Simulation summary

- B27-TiB(001) surface, thickness t = 9.1 Å: r2SCAN calculated band gap 0.00 eV [observed: bulk TiB (Pnma): band gap = 0 eV (a metal, no gap)]
- rock-salt RbF [Fm3̄m]: HSE06@PBE calculated band gap 7.79 eV [observed: band gap = 10.3 eV (NaCl structure)]
- monoclinic W₂SSe₃ [C2/m], 2D sheet, 1 ML: HSE06@PBE calculated band gap 2.17 eV
- monoclinic cadmium aluminum gallium sulfide (Cd₂AlGa₃S₈) [C2]: HSE06@PBE calculated band gap 3.34 eV